First-principles data

When the band of the symmetric W-F stretch of F bonded to W (mixed with the bend of OH bonded to two Hf; one mode per cell) at the reacting site after the step O-H* + WF6 → O-WF5* + HF on hydroxylated monoclinic HfO2(-111), with 2.3 terminal OH and 2.3 bridging OH per nm² (1.3 nm² cell) is calculated with PBEsol (remark: not checked against measurements; the product may have lower forms; rough, from few k-points), the absolute IR intensity A per cell (E ∥ surface, both directions summed) is 38 km/mol.

When the band of the Si-Si stretch of Si bonded to two Si (mixed with the motion of the slab's own bonds; one mode per cell) at the reacting site after the step SiH2* → Si* + H2(g) (bridging the two atoms of one dimer (Si and Si)) on otherwise clean Si(001)-2×1 (2.4 nm² cell) is calculated with PBEsol (remark: not checked against measurements; the product may have lower forms), the IR intensity per cell with the field normal to the surface is 0.1 km/mol.

When the band of the rock of NH2 bonded to Si (the lower in wavenumber of 2 such; one mode per cell) at the reacting site after the step N-MoF5* + NH3 → N-MoF4(NH2)* + HF (earlier: MoF6 binds at N-H and loses F as HF; one surface proton had also moved) on β-Si3N4(0001) with 6.0 NH2 and 6.0 NH per nm² (1.5 nm² cell) is calculated with PBEsol (remark: not checked against measurements; the product may have lower forms; less sure, as it couples to atoms that were held), the IR intensity per cell with the field normal to the surface is 0.0 km/mol.

When the band of the bend of OH bonded to two Al (the 3rd highest in wavenumber of 3 such; 2 modes per cell) at the reacting site before the step O-H* + MoF6 → O-MoF5* + HF on hydroxylated α-Al2O3(0001), with 15.3 bridging OH per nm² (1.4 nm² cell) is calculated with rev-vdW-DF2 (remark: not checked against measurements; less sure, as it couples to atoms that were held), the IR intensity per cell with the field normal to the surface is 5.9 km/mol.

When the band of the umbrella of CH3 bonded to C (3 modes per cell) at the reacting site after the step N-H* + Hf(NEtMe)4 → N-Hf(NEtMe)3* + HNEtMe on NH2-terminated α-cristobalite SiO2(101) (4.9 NH2/nm²) (supercell cross-section 1.6 nm²) is calculated with PBEsol (remark: not checked against measurements; one of several forms of this termination; the product may have lower forms), the IR intensity per cell with the field normal to the surface is 2.6 km/mol.

When the band of the antisymmetric C-H stretch of CH3 bonded to Al and Si (one mode per cell) at the reacting site after the step SiMe3(NMe2) → SiMe3* + NMe2* on bare AlN(10-10) (supercell cross-section 0.9 nm²) is calculated with rev-vdW-DF2 (remark: not checked against measurements; the product may have lower forms), the IR intensity per cell with the field normal to the surface is 0.1 km/mol.

When the band of the antisymmetric Si-H stretch of SiH3 bonded to Ge (2 modes per cell) at the reacting site after the step SiH4(g) → SiH3* + H* (at two bonded surface atoms (bare Ge and bare Ge)) on otherwise H-terminated Ge(110) (supercell cross-section 1.4 nm²) is calculated with r2SCAN+rVV10 (remark: not checked against measurements; this method's intensities are noisy on Si and Ge, and weak ones by twofold or more; the product may have lower forms), the IR intensity per cell with the field normal to the surface is 0.1 km/mol.

We ran r2SCAN+rVV10 on the band of the bend of OH bonded to two Ga (mixed with the bend of OH bonded to Ga; the 5th highest in wavenumber of 6 such; 5 modes per cell) on hydroxylated (010) surface of β-Ga2O3 with terminal and bridging OH densities of 5.8 and 5.8 nm⁻² respectively (supercell cross-section 1.4 nm²) (remark: not checked against measurements; noisy force constants) and found that its IR intensity per cell with the field normal to the surface is 27 km/mol.

We ran PBEsol on the band of the N-H stretch of hydrogen-bonded NH3 bonded to Ga (the 3rd highest in wavenumber of 3 such; 3 modes per cell) on GaN(0001) surface with 75% of the surface Ga sites terminated by NH2 and 25% by NH3 (supercell cross-section 1.0 nm²) (remark: not checked against measurements; the slab has an unscreened polarization field; rough, from few k-points) and found that its absolute IR intensity A per cell (E ∥ surface, both directions summed) is 3900 km/mol.

When the band of the bend of SiH bonded to Ge and two Si (2 modes per cell) at the reacting site after the step SiH4(g) → SiH3* + H* (at the two atoms of one dimer (bare Si and bare Si)) on clean Si0.75Ge0.25(001)-2×1 (supercell cross-section 2.4 nm²) is calculated with PBEsol (remark: not checked against measurements; the product may have lower forms), the IR intensity per cell with the field normal to the surface is 0.1 km/mol.